Computed values

compound; symmetry; method; remark; E_mix (ref. ZrC and HfC, both Fm3̄m) [meV per atom]
cubic ordered Hf₀.₇₅Zr₀.₂₅C; Pm3̄m, #221; DFT (r2SCAN); doubtful: it includes the strain energy of another functional's geometry; 2.309